Calculated properties

formula; space group; system; theory; remark; result
P63mc InN(0001)A on P63mc CdS(10-10); -; -; r2SCAN+rVV10 with HSE06 band edges; -; "valence band offset (InN relative to CdS) 0.74 eV; conduction band offset (InN relative to CdS) -0.77 eV"
orthorhombic EuK2F6; Immm; -; r2SCAN shifted to the HSE06 gap; -; α_dir(589 nm) 13 per μm
rock-salt BaO; Fm-3m; C on O's site, in the growth that favours it most; r2SCAN with HSE06 band edges; further charges may be stable; "E_form at the VBM (q = +4) -5.44 eV; E_form at the VBM (q = +3) -3.04 eV; E_form at the VBM (q = +2) -1.34 eV; E_form at the VBM (q = +1) 1.50 eV"
orthorhombic CdCsP3O9; Pnma; absolute temperature 300 K; r²SCAN; -; ω at 90% κ_ph accumulation 198 1/cm
cubic Ag3Li4RbF12; Im-3; -; HSE; -; calculated energy band gap 0.12 eV
In2Ir2O7; Fd-3m; -; r²SCAN; -; N(E_F) including spin-orbit coupling 0.30 per eV per atom
trigonal PtCaSbO6; P-31c; -; HSE; -; "largest unsigned sphere-projected magnetic moment among platinum sites 0.38 Bohr magnetons; largest unsigned sphere-projected magnetic moment among oxygen sites 0.22 Bohr magnetons"
tetragonal Fe4MnTi3; P4/mmm; -; r2SCAN with spin–orbit coupling; -; "Mn orbital moment for magnetization along the c axis 0.006 Bohr magnetons; orbital moment μ_L of Mn for spins parallel to the a axis -0.001 Bohr magnetons"
tetragonal Al2ZnGeN4; I-42m; -; r²SCAN; -; "largest electro-optic tensor element r_ij 0.17 pm/V; max. electro-optic FOM (n³r) 1.82 pm/V; largest n³r divided by the dielectric constant along the field 0.21 pm/V"
Fe2Pt5; C2/c; -; r2SCAN with spin–orbit coupling; -; "m_L(Fe) with the spin axis along [0.09 0 1] 0.070 Bohr magnetons; orbital moment μ_L of Fe for b-axis magnetisation 0.081 Bohr magnetons"
tetragonal Zn4AuCa2Si3; P-4m2; 197Au Mössbauer effect; r²SCAN; -; "nuclear quadrupole splitting of Au -1.54 mm/s; EFG tensor eigenvalue V_zz for Au -14.5 ×10²¹ V/m²; EFG asymmetry parameter η at the Au site 0.00"
orthorhombic AlV11; Immm; -; r2SCAN with spin–orbit coupling; -; "magnetocrystalline anisotropy coefficient 0.014 MJ/m³; magnetocrystalline anisotropy (MCA) 0.0024 meV per magnetic atom"
monoclinic Al6NaRb2F21; C2; vanadium-on-Al substitution, Wyckoff 4c, x = 0.19, y = 0.22, z = 0.31; r2SCAN with HSE06 band edges; By its imaginary polar vibration the perfect crystal would distort at 0 K, and these numbers are for the undistorted form; emission bandwidth at room temperature for electron capture by a center of charge +1 0.89 eV
hexagonal Ir2Mg3Sr; P6/mmm; -; r²SCAN; -; "EFG tensor eigenvalue V_zz for Ir -16.0 ×10²¹ V/m²; EFG asymmetry parameter η at the Ir site 0.50; magnitude of C_Q(Ir) 315 MHz; position of the highest-frequency peak in the iridium NQR spectrum 164 MHz"
rhombohedral IrTl3Na3O8; R-3m; -; r²SCAN; -; EFG asymmetry parameter η at the Tl site 0.10
MoO3; Pc; -; r²SCAN; -; polaronic hole mass 7.4 m₀
triclinic AlKH4P4O14; P-1; absolute temperature 300 K; r2SCAN+rVV10; -; "percentage of the inverse lifetime of heat-carrying phonons due to four-phonon collisions 8; off-diagonal contribution to lattice thermal conductivity in percent 12"
tetragonal BiGa2Pt2; I4/mmm; -; r²SCAN; -; "EFG tensor eigenvalue V_zz for Pt -17.8 ×10²¹ V/m²; EFG asymmetry parameter η at the Pt site 0.00"
orthorhombic ordered Mg0.5Hg0.5Se; Pmn21; -; r2SCAN+rVV10; -; "√⟨u²⟩ per Cartesian component for Mg at 0 K 0.062 Å; √⟨u²⟩ per Cartesian component for Hg at 0 K 0.049 Å; √⟨u²⟩ per Cartesian component for Se at 0 K 0.047 Å"
tetragonal AlAgSiS4; I-4; -; r²SCAN; -; "rms displacement of S along c at 298 K 0.117 Å; S RMS displacement ⊥ c at 298 K 0.105 Å"
Na2Cr2SbS6; C2/m; -; r2SCAN with spin–orbit coupling; -; "m_L(Cr) with the spin axis along [1 0 −0.01] -0.018 Bohr magnetons; orbital moment μ_L of Cr for b-axis magnetisation -0.018 Bohr magnetons"
brannerite-type V2CdO6; -; -; r²SCAN; -; polaron mass for electrons 5.3 m₀
Mg2SiO4; P-3m1; Al on Mg's site, site 3f at 0.5 0 0.5, in the growth that favours it most; r2SCAN with HSE06 band edges; further charges may be stable; E_form at the VBM (q = +1) -3.60 eV
cubic TaBaF7; Pa-3; La_Ba, Wyckoff position 4b at (0.5, 0.5, 0.5), most favourable chemical potential limit for the defect; r2SCAN with HSE06 band edges; further charges may be stable; E_form at the VBM (q = +1) -5.94 eV